compound  space group  functional  min. Nb–1NN distance [Å]  distance from Nb to its farthest first-shell neighbor [Å]
Sr2MgNbO6  C2/m  r2SCAN  1.975  1.975
TaNb2Mo8  C2/m  r2SCAN  2.753  3.188
Nb$_{2}$Mo$_{3}$Se$_{10}$  Cm  r²SCAN+D3(BJ)  2.529  2.615